DFT results

Task: estimate the rev-vdW-DF2 result for the reaction SiCl4* → SiCl3* + Cl* on Si-terminated PtSi(011) (axes b < a < c) precovered with 3.8 CH3 per nm² (1.58 nm² cell) (remark: the saddle is mainly another motion than the bond's breaking).
Answer: d_TS(Si-Cl), breaking bond 2.09 angstrom, modulus of the imaginary harmonic frequency of the transition structure on a rigid slab 86 1/cm, net charge on the adsorbate at the saddle point (Bader partitioning) -0.28 e and zero-point energy correction to the forward activation energy -0.02 eV